Crystal & Symmetry & Case & Theory & Lowest direct exciton binding energy [eV] & Lowest optically allowed excitonic transition energy [eV] & Refractive index at λ = 589 nm from the Bethe–Salpeter equation \\
\hline
CSe₂ & Pa-3, No. 205 & at a pressure of 2 GPa & G0W0+BSE & 1.037 & 2.860 & 2.366 \\